Computed values

Si on Mo's site in a stack of amorphous SiO2 between Mo(110) electrodes with 1.8 more O per nm², in the electrode's outer plane at interface 1, at a site bonded to 6 Mo + 2 O, 8.9×10¹³ per cm² by r²SCAN (remark: one site in one model; includes another atom's leaving its site; includes a wider rearrangement of the stack; not checked against measurements) → formation energy at the electrode's Fermi level (against Si and bcc Mo) -1.38 eV
otherwise H-covered Si(001)-2×1 with rebonded SB steps, reaction SiCl4(g) → SiCl3* + Cl* (dissociative adsorption) at the two atoms of the upper terrace's last dimer (bare Si and bare Si), 4.73 nm² cell by HSE06-D3(BJ)//r²SCAN+rVV10 (remark: not checked against measurements) → adsorption energy of the reactant before it reacts (negative values mean binding) -0.55 eV, reaction energy from separated reactants to product -2.67 eV